Computed values

Within GGA-PBEsol, Zn₃P₂S₈ (space group P-4n2, tetragonal) is found to have a ΔH_f of -0.5 eV atom⁻¹.

Gd(NO₃)(OH)₂ (space group P2₁, monoclinic) was studied in r2SCAN+rVV10, where its lattice parameter along the a axis equals 6.245 Å, its lattice parameter b equals 3.710 Å, its unit-cell edge length c equals 7.663 Å and its angle β between lattice vectors a and c equals 97.00 deg.